Relaxed structures from a DFT study of randomly placed Al atoms on Si sites in NiSi (Pnma); 6.2 per 100 lattice sites, or 12% of the Si sites

They can include metastable forms, forms that only their symmetry keeps from distorting, and reference structures, such as a clean host or a free molecule. Many lattices were held, and may come from another functional. Learned potentials proposed many of the starting structures, and made any amorphous part.

A periodic cell (12 Al, 96 Ni and 84 Si atoms), relaxed in PBEsol with the lattice free:
192
Lattice="-0.0004 6.5753 -11.225 -10.3746 -6.5686 -5.6089 -10.3737 6.5683 5.6079" pbc="T T T"
Ni -10.409 -0.83 -15.076
Si -12.007 0.831 -14.524
Si -13.958 2.487 -13.506
Al -8.732 2.466 -13.464
Ni -10.367 0.753 -12.968
Ni -15.489 4.229 -12.985
Ni -10.36 4.191 -12.958
Ni -5.204 4.173 -12.97
Ni -12.895 0.806 -12.312
Ni -12.9 4.123 -12.283
Ni -7.7 0.698 -12.227
Ni -7.716 4.227 -12.245
Si -11.329 -0.855 -11.679
Si -11.286 2.468 -11.736
Si -6.153 2.47 -11.733
Si -11.318 5.79 -11.668
Si -16.501 5.778 -11.635
Si -6.122 5.798 -11.641
Si -9.449 -2.411 -10.817
Si -14.576 0.828 -10.842
Si -9.433 0.8 -10.799
Si -9.432 4.123 -10.779
Si -4.287 4.144 -10.813
Al -14.63 4.111 -10.622
Ni -13.008 -0.84 -10.159
Ni -7.797 -0.847 -10.153
Ni -12.939 2.402 -10.179
Ni -7.819 2.456 -10.19
Ni -12.967 5.83 -10.154
Ni -18.247 5.878 -10.207
Ni -7.838 5.78 -10.145
Ni -2.668 5.764 -10.148
Ni -10.39 -3.991 -9.47
Ni -10.413 -0.811 -9.481
Ni -10.397 2.444 -9.504
Ni -5.252 2.491 -9.497
Ni -5.252 5.74 -9.473
Ni -10.424 5.776 -9.476
Ni -15.582 2.256 -9.429
Ni -15.604 5.952 -9.449
Al -17.162 4.092 -9.045
Si -12.022 0.797 -8.861
Si -6.813 0.816 -8.893
Si -12.025 4.107 -8.935
Si -6.862 4.112 -8.881
Si -1.668 4.124 -8.878
Si -12.028 -2.453 -8.821
Si -17.257 7.408 -8.813
Si -12.028 7.432 -8.829
Si -6.849 7.395 -8.825
Si -13.92 -0.797 -7.965
Si -8.685 -0.808 -7.99
Si -13.886 2.442 -7.989
Si -8.717 2.458 -7.978
Si -3.566 2.5 -7.988
Si -19.089 5.748 -8.007
Si -8.752 5.736 -7.971
Si -3.507 5.724 -7.992
Si -13.898 5.776 -7.989
Al -13.922 9.036 -7.877
Si -8.681 9.019 -7.92
Ni -10.288 -2.386 -7.377
Ni -10.322 0.798 -7.371
Ni -5.139 0.829 -7.357
Ni -15.464 4.103 -7.388
Ni -10.341 4.089 -7.378
Ni -5.096 7.282 -7.41
Ni -10.279 10.602 -7.378
Ni -15.53 0.805 -7.305
Ni -5.177 4.143 -7.343
Ni -15.54 7.341 -7.302
Ni -10.351 7.403 -7.321
Ni -12.958 -2.394 -6.663
Ni -7.719 -2.428 -6.654
Ni -12.929 0.819 -6.656
Ni -7.721 0.818 -6.697
Ni -12.903 4.103 -6.719
Ni -7.739 4.111 -6.668
Ni -2.592 4.106 -6.664
Ni -18.108 4.168 -6.69
Ni -7.819 7.33 -6.674
Ni -12.879 7.299 -6.598
Ni -7.731 10.719 -6.649
Ni -12.927 10.77 -6.648
Al -11.364 -4.138 -6.148
Si -11.311 -0.834 -6.053
Si -6.108 -0.81 -6.07
Si -16.519 2.505 -6.089
Si -11.302 2.453 -6.085
Al -6.123 9.005 -6.118
Si -11.366 9.084 -6.057
Al -11.268 12.39 -6.143
Si -6.112 2.465 -6.049
Si -16.451 5.691 -6.04
Si -11.293 5.7 -6.026
Si -6.165 5.791 -6.027
Si -9.463 -5.689 -5.177
Si -14.621 -2.478 -5.151
Si -9.428 -2.481 -5.153
Si -9.447 0.785 -5.194
Si -14.607 4.091 -5.207
Si -9.384 10.687 -5.154
Si -14.634 0.822 -5.13
Si -4.209 0.803 -5.119
Si -9.389 4.09 -5.144
Si -4.317 4.157 -5.122
Si -14.59 7.38 -5.129
Si -9.557 7.4 -5.126
Ni -7.82 -4.124 -4.559
Ni -7.816 -0.808 -4.566
Ni -7.85 2.367 -4.608
Ni -12.992 2.481 -4.574
Ni -18.226 2.592 -4.596
Ni -2.685 2.586 -4.559
Ni -7.896 5.888 -4.557
Ni -7.902 8.88 -4.559
Ni -13.077 9.132 -4.6
Ni -13.068 -4.112 -4.506
Ni -13.002 -0.824 -4.547
Ni -13.023 5.631 -4.545
Ni -10.44 -4.075 -3.853
Ni -15.562 -0.857 -3.878
Ni -10.42 -0.826 -3.866
Ni -5.256 -0.843 -3.876
Ni -10.409 2.438 -3.895
Ni -5.202 2.427 -3.868
Ni -15.578 2.517 -3.897
Ni -5.211 5.879 -3.865
Ni -10.409 9.127 -3.87
Ni -15.564 5.719 -3.845
Ni -10.404 5.669 -3.839
Al -17.231 0.824 -3.365
Si -12.036 -2.481 -3.261
Si -6.863 -2.477 -3.266
Si -12.019 0.829 -3.281
Si -6.83 0.825 -3.263
Al -1.641 0.801 -3.341
Al -6.849 4.142 -3.346
Al -12.021 7.411 -3.304
Si -17.195 4.099 -3.239
Si -12.023 4.077 -3.21
Si -6.883 7.381 -3.176
Si -13.866 -0.811 -2.352
Si -8.718 -0.82 -2.378
Si -3.551 -0.844 -2.381
Si -13.929 2.435 -2.39
Si -8.677 2.423 -2.401
Si -19.064 2.52 -2.361
Si -8.676 9.078 -2.363
Si -3.522 2.473 -2.329
Si -13.865 5.74 -2.29
Si -8.763 5.761 -2.286
Ni -15.49 0.786 -1.752
Ni -10.324 0.833 -1.757
Ni -10.278 3.988 -1.788
Ni -10.342 10.646 -1.757
Ni -5.168 0.829 -1.74
Ni -15.512 4.1 -1.74
Ni -5.123 4.114 -1.727
Ni -10.257 7.529 -1.719
Ni -18.105 0.833 -1.073
Ni -7.738 0.806 -1.056
Ni -2.669 0.779 -1.069
Ni -12.903 0.856 -1.074
Ni -12.963 3.999 -1.064
Ni -7.747 4.066 -1.06
Ni -7.747 7.406 -0.99
Ni -12.974 7.483 -1.039
Si -16.517 2.431 -0.491
Si -6.135 2.479 -0.462
Al -11.321 5.761 -0.54
Si -11.293 2.462 -0.429
Si -6.149 5.719 -0.434
Si -11.333 9.036 -0.408
Si -14.582 0.858 0.427
Si -9.452 4.047 0.414
Si -9.427 0.833 0.458
Si -4.274 0.826 0.481
Si -14.667 4.029 0.459
Si -9.434 7.4 0.554
Ni -13.087 5.613 1.028
Ni -7.866 5.626 1.028
Ni -12.984 2.488 1.064
Ni -7.802 2.468 1.085
Ni -15.656 2.403 1.733
Ni -10.373 5.648 1.748
Ni -10.391 2.45 1.77
Ni -5.241 2.472 1.776
Si -12.016 4.123 2.395
Si -6.825 4.126 2.396
Si -8.715 5.727 3.258
Ni -10.185 7.431 3.765

A periodic cell (12 Al, 96 Ni and 84 Si atoms), relaxed in PBEsol with the lattice free:
192
Lattice="-0.0009 -0.0008 -11.1112 -10.3028 -10.0092 -0.0014 -10.3013 10.0076 -0.0001" pbc="T T T"
Si -9.382 -5.836 -10.659
Si -14.516 -2.494 -10.681
Si -9.326 -2.46 -10.678
Si -4.159 0.862 -10.688
Si -14.502 4.155 -10.684
Si -9.397 7.498 -10.662
Si -4.234 -2.463 -10.608
Si -19.66 0.834 -10.609
Si -14.544 0.822 -10.629
Al -9.475 0.828 -10.565
Si -9.342 4.129 -10.614
Si -4.249 4.12 -10.647
Ni -12.923 -4.205 -10.131
Ni -7.777 -4.231 -10.133
Ni -2.579 -0.79 -10.058
Ni -7.775 -0.723 -10.075
Ni -7.829 2.407 -10.081
Ni -12.934 2.469 -10.066
Ni -12.938 5.864 -10.099
Ni -7.805 5.907 -10.137
Ni -7.775 -7.506 -10.041
Ni -18.066 -0.858 -10.045
Ni -12.958 -0.821 -10.038
Ni -2.578 2.491 -10.022
Ni -10.352 -7.495 -9.35
Ni -5.159 -4.226 -9.403
Ni -15.468 -4.149 -9.443
Ni -10.32 -4.112 -9.429
Ni -15.511 -0.861 -9.358
Ni -5.127 -0.72 -9.369
Ni -15.482 2.52 -9.384
Ni -10.382 5.806 -9.411
Ni -10.31 9.153 -9.367
Ni -10.43 -0.963 -9.338
Ni -5.105 2.426 -9.334
Ni -10.454 2.612 -9.35
Al -6.759 -2.466 -8.875
Al -6.783 4.138 -8.897
Si -11.917 -5.804 -8.801
Si -6.79 -5.825 -8.786
Si -17.101 -2.557 -8.791
Si -12.004 -2.552 -8.81
Si -17.094 0.838 -8.784
Si -11.934 0.817 -8.811
Si -6.793 0.872 -8.773
Si -12.02 4.208 -8.802
Si -11.941 7.506 -8.824
Si -1.614 0.837 -8.749
Si -8.692 -7.499 -7.857
Si -13.797 -4.19 -7.92
Si -8.579 -4.119 -7.876
Si -8.683 -0.817 -7.929
Si -3.439 -0.793 -7.878
Si -13.752 2.491 -7.879
Si -8.669 5.791 -7.933
Si -18.902 -0.877 -7.821
Si -13.855 -0.866 -7.806
Al -8.676 2.503 -7.775
Si -3.469 2.503 -7.797
Si -13.833 5.848 -7.845
Ni -10.197 -9.271 -7.314
Ni -10.197 -5.694 -7.345
Ni -15.384 -2.624 -7.348
Ni -10.273 -2.56 -7.288
Ni -4.988 -2.396 -7.323
Ni -10.293 0.768 -7.293
Ni -5.099 0.809 -7.252
Ni -15.371 0.933 -7.329
Ni -15.364 4.08 -7.317
Ni -10.316 4.244 -7.281
Ni -5.076 4.195 -7.268
Ni -10.261 7.489 -7.297
Ni -7.697 -5.886 -6.611
Ni -12.849 -5.784 -6.613
Ni -12.814 -2.546 -6.62
Ni -7.74 -2.396 -6.596
Ni -7.65 0.711 -6.553
Ni -12.826 0.816 -6.605
Ni -2.537 0.81 -6.565
Ni -18.004 0.888 -6.604
Ni -12.841 4.179 -6.593
Ni -7.723 7.395 -6.602
Ni -12.803 7.518 -6.607
Ni -7.664 4.284 -6.54
Al -11.19 -7.472 -6.116
Al -6.091 -4.124 -6.143
Al -16.383 -0.856 -6.118
Si -11.218 2.5 -6.074
Si -6.138 2.519 -6.085
Si -11.228 -4.189 -5.996
Si -11.24 -0.885 -6.039
Si -6.045 -0.892 -5.998
Si -0.917 -0.834 -6.02
Si -16.381 2.508 -6.007
Si -6.064 5.846 -5.977
Si -11.239 5.861 -5.998
Si -14.528 -5.816 -5.082
Si -9.368 -5.798 -5.078
Si -9.382 -2.532 -5.061
Si -4.196 -2.524 -5.079
Si -19.689 0.837 -5.086
Si -14.54 0.832 -5.114
Si -9.389 0.813 -5.108
Si -4.246 0.852 -5.068
Si -14.54 4.186 -5.073
Si -9.388 4.175 -5.1
Si -9.383 7.495 -5.072
Al -14.528 -2.541 -4.974
Ni -7.782 -7.494 -4.518
Ni -12.886 -4.254 -4.506
Ni -7.788 -4.166 -4.498
Ni -7.777 -0.85 -4.511
Ni -18.119 -0.823 -4.504
Ni -12.917 -0.778 -4.529
Ni -2.611 -0.814 -4.523
Ni -12.921 2.496 -4.542
Ni -7.79 2.477 -4.524
Ni -2.655 2.514 -4.51
Ni -12.916 5.828 -4.512
Ni -7.802 5.84 -4.473
Ni -10.324 -7.485 -3.81
Ni -15.597 -4.282 -3.78
Ni -10.378 -4.178 -3.802
Ni -5.213 -4.162 -3.819
Ni -10.383 -0.85 -3.845
Ni -5.184 -0.857 -3.826
Ni -15.538 -0.736 -3.782
Ni -15.507 2.495 -3.819
Ni -10.339 2.5 -3.838
Ni -5.225 2.528 -3.828
Ni -10.358 5.833 -3.8
Ni -10.354 9.167 -3.815
Si -6.806 -5.818 -3.251
Si -17.08 -2.479 -3.292
Si -11.998 -2.507 -3.292
Si -17.128 0.847 -3.253
Si -11.963 0.852 -3.262
Si -1.621 0.872 -3.285
Si -11.948 -5.886 -3.216
Si -6.79 -2.508 -3.242
Si -6.796 0.818 -3.249
Si -6.865 4.124 -3.207
Si -11.954 4.151 -3.246
Si -11.959 7.509 -3.242
Si -8.69 -0.875 -2.362
Si -8.639 -7.496 -2.32
Si -3.458 -0.852 -2.349
Si -18.956 -0.824 -2.312
Si -13.821 -0.831 -2.344
Si -13.806 2.505 -2.329
Si -8.671 2.454 -2.255
Si -3.532 2.506 -2.309
Si -8.66 5.853 -2.292
Al -13.799 -4.182 -2.243
Al -8.649 -4.135 -2.18
Al -13.81 5.853 -2.199
Ni -10.296 0.803 -1.77
Ni -5.037 0.755 -1.808
Ni -10.241 -9.164 -1.738
Ni -10.265 -5.899 -1.712
Ni -15.444 -2.457 -1.745
Ni -10.321 -2.437 -1.748
Ni -5.119 -2.392 -1.694
Ni -15.419 0.849 -1.724
Ni -15.433 4.104 -1.731
Ni -5.127 4.148 -1.739
Ni -10.255 4.164 -1.736
Ni -10.252 7.52 -1.74
Ni -17.988 -2.475 -1.06
Ni -7.725 0.721 -1.104
Ni -12.853 0.827 -1.052
Ni -2.485 0.826 -1.074
Ni -12.801 -5.945 -0.995
Ni -7.645 -5.938 -1.013
Ni -12.816 -2.402 -1.03
Ni -2.492 -2.388 -0.991
Ni -7.608 -2.346 -0.991
Ni -17.99 0.845 -1.031
Ni -12.78 4.073 -1.018
Ni -7.72 4.184 -1.038
Si -11.237 -4.163 -0.541
Si -6.079 -4.157 -0.53
Si -16.392 -0.823 -0.461
Al -6.103 2.422 -0.499
Si -11.216 2.48 -0.469
Si -11.26 5.839 -0.512
Si -6.073 5.824 -0.507
Si -11.207 -7.54 -0.434
Si -11.247 -0.821 -0.435
Si -0.875 -0.805 -0.449
Si -6.036 -0.734 -0.394
Si -16.366 2.475 -0.426

A periodic cell (12 Al, 96 Ni and 84 Si atoms), relaxed in PBEsol with the lattice free:
192
Lattice="5.1933 0.0021 -11.1963 10.3904 6.5798 5.5985 5.1878 -13.148 0" pbc="T T T"
Si 6.169 -2.455 -10.762
Al 11.337 -12.333 -10.614
Ni 7.756 -4.132 -10.16
Ni 7.744 -7.344 -10.127
Ni 7.803 -0.895 -10.147
Ni 10.283 -10.558 -9.42
Ni 10.33 -7.424 -9.442
Ni 10.351 -4.108 -9.432
Ni 5.086 -0.959 -9.42
Si 8.68 0.834 -8.887
Si 8.677 -9.001 -8.85
Si 13.916 -8.995 -8.838
Si 8.749 -5.74 -8.835
Si 8.73 -2.502 -8.829
Si 12.017 -10.652 -7.972
Si 12.036 -7.398 -7.962
Si 6.839 -4.111 -7.982
Si 11.992 -0.79 -7.978
Si 6.85 -7.37 -7.93
Si 12.065 -4.1 -7.89
Al 6.856 -0.842 -7.858
Ni 5.22 0.89 -7.355
Ni 10.4 -8.999 -7.338
Ni 15.595 -8.902 -7.326
Ni 15.64 -5.958 -7.347
Ni 10.433 -5.761 -7.323
Ni 5.197 -2.56 -7.333
Ni 10.423 -2.473 -7.33
Ni 10.358 0.781 -7.342
Ni 13.003 -9.016 -6.66
Ni 7.833 -9.014 -6.65
Ni 12.98 -5.818 -6.631
Ni 7.832 -5.717 -6.639
Ni 7.867 -2.607 -6.618
Ni 12.957 -2.364 -6.65
Ni 13.031 0.71 -6.585
Ni 7.859 0.945 -6.628
Ni 13.084 4.244 -6.601
Al 14.642 -4.075 -6.23
Si 9.436 -10.659 -6.056
Si 4.27 -0.825 -6.127
Si 9.385 -0.838 -6.053
Si 9.485 2.526 -6.078
Si 14.605 2.477 -6.139
Si 9.44 -7.372 -6.025
Si 14.602 -7.386 -5.959
Si 9.477 -4.136 -6.011
Si 14.637 -0.856 -5.986
Si 14.71 5.753 -6.027
Si 6.142 -9.042 -5.156
Si 11.284 -8.999 -5.165
Si 6.106 -2.521 -5.177
Si 16.54 -2.441 -5.181
Si 6.165 0.846 -5.152
Si 11.288 0.812 -5.156
Si 11.357 4.15 -5.155
Si 6.136 -5.75 -5.132
Si 11.337 -5.752 -5.098
Si 16.504 -5.762 -5.143
Si 11.315 -2.471 -5.137
Si 16.503 0.836 -5.135
Ni 18.123 -4.103 -4.563
Ni 7.673 -0.931 -4.61
Ni 2.623 -0.772 -4.559
Ni 12.95 2.455 -4.584
Ni 7.718 2.608 -4.602
Ni 7.754 -10.674 -4.547
Ni 7.74 -7.381 -4.547
Ni 12.927 -7.418 -4.481
Ni 18.127 -7.392 -4.483
Ni 7.757 -4.113 -4.495
Ni 12.922 -4.095 -4.536
Ni 12.932 -0.835 -4.519
Ni 10.32 -10.66 -3.869
Ni 5.145 -7.418 -3.862
Ni 15.565 -4.073 -3.876
Ni 5.145 -0.824 -3.901
Ni 10.36 -0.845 -3.88
Ni 10.394 2.501 -3.902
Ni 15.53 2.51 -3.886
Ni 10.361 -7.398 -3.825
Ni 15.534 -7.396 -3.79
Ni 5.175 -4.129 -3.819
Ni 10.323 -4.102 -3.817
Ni 15.546 -0.834 -3.825
Al 8.706 0.835 -3.374
Si 8.723 -9.026 -3.253
Si 19.154 -5.748 -3.285
Si 3.534 -2.472 -3.303
Si 13.926 -2.487 -3.254
Si 3.549 0.836 -3.262
Si 13.955 0.829 -3.292
Si 13.943 -9.07 -3.202
Si 8.73 -5.764 -3.213
Si 13.936 -5.707 -3.248
Si 8.727 -2.432 -3.216
Si 13.876 4.077 -3.236
Si 6.828 -7.415 -2.372
Si 17.273 -4.081 -2.372
Si 6.818 -0.805 -2.386
Si 12.062 -0.799 -2.371
Si 12.073 2.437 -2.369
Si 6.838 2.466 -2.4
Si 6.857 -10.696 -2.318
Si 12.096 -7.419 -2.266
Si 17.2 -7.413 -2.263
Si 6.88 -4.105 -2.281
Si 12.002 -4.062 -2.325
Si 1.683 -0.801 -2.342
Ni 10.472 -5.821 -1.772
Ni 15.664 -5.634 -1.781
Ni 5.226 -2.472 -1.757
Ni 15.632 -2.479 -1.752
Ni 10.445 -2.34 -1.752
Ni 5.226 0.841 -1.764
Ni 10.46 0.822 -1.774
Ni 15.629 0.837 -1.751
Ni 10.47 3.979 -1.768
Ni 5.237 -9.054 -1.746
Ni 10.426 -9.031 -1.745
Ni 5.247 -5.747 -1.742
Ni 7.831 -9.004 -1.059
Ni 7.795 -5.836 -1.06
Ni 13.004 -5.664 -1.066
Ni 18.237 -5.724 -1.071
Ni 2.662 -2.493 -1.083
Ni 13.005 -2.427 -1.055
Ni 2.689 0.824 -1.062
Ni 7.773 0.837 -1.09
Ni 13.079 0.805 -1.08
Ni 13.05 4.068 -1.054
Ni 13.005 -9.148 -1.038
Ni 7.794 -2.376 -1.042
Si 9.423 -10.652 -0.464
Al 14.651 -7.394 -0.506
Al 9.418 -4.103 -0.501
Si 4.256 -0.837 -0.478
Si 14.668 -0.834 -0.472
Si 4.284 -7.374 -0.436
Si 9.461 -7.382 -0.446
Si 4.271 -4.105 -0.449
Si 14.629 -4.094 -0.425
Si 9.413 -0.757 -0.444
Si 9.446 2.415 -0.429
Si 14.649 2.436 -0.417
Si 6.13 -9.042 0.434
Si 16.535 -5.731 0.429
Si 11.386 0.829 0.375
Si 6.048 0.85 0.434
Si 11.341 -9.099 0.488
Si 6.098 -5.778 0.455
Si 11.335 -5.704 0.461
Si 6.159 -2.463 0.49
Si 11.262 -2.418 0.505
Al 11.324 4.067 0.585
Ni 12.81 -7.388 0.954
Ni 12.896 -3.985 1.012
Ni 12.975 -0.84 1.039
Ni 7.666 -0.687 1.005
Ni 7.713 2.321 1.024
Ni 7.758 -10.6 1.056
Ni 7.744 -7.36 1.051
Ni 7.663 -4.214 1.072
Ni 12.991 2.393 1.074
Ni 10.32 -7.403 1.715
Ni 15.582 -4.075 1.743
Ni 5.11 -0.822 1.73
Ni 10.379 -0.668 1.722
Ni 5.092 2.473 1.746
Ni 15.614 -7.267 1.772
Ni 10.343 -4.145 1.766
Ni 10.339 2.234 1.785
Al 8.731 -2.427 2.25
Al 8.808 4.117 2.195
Al 13.889 -5.734 2.285
Si 8.745 -5.734 2.383
Si 13.927 -2.496 2.368
Si 8.676 0.789 2.432
Si 13.952 0.798 2.362
Si 12.092 -7.439 3.161
Si 12.105 -0.789 3.211
Si 12.043 2.434 3.244
Al 12.006 -4.11 3.408
Al 6.84 2.494 3.354
Ni 10.484 -2.255 3.827
Ni 10.499 4.112 3.845
Ni 15.652 -5.732 3.885
Ni 10.437 0.746 3.896
Ni 13.046 -5.908 4.61
Ni 13.093 -2.347 4.587
Ni 13.044 0.824 4.56
Si 14.595 -4.136 5.113
